Computed values

formula & theory & adatom–Mo bond length (shortest) at the lowest-barrier diffusion transition state [Å] & height above the topmost atom of the clean surface at the saddle point of the lowest-barrier hop [Å] & Bader charge at the transition state of the lowest-barrier hop [e] & Hirshfeld spin moment (absolute value) of the diffusing adatom at the top of the lowest hopping barrier [μ_B] \\
\hline
single Ru atom adsorbed on Mo(110) at a biaxial strain of −1.5% & r2SCAN+rVV10 & 2.32 & 1.82 & -0.54 & 0.38 \\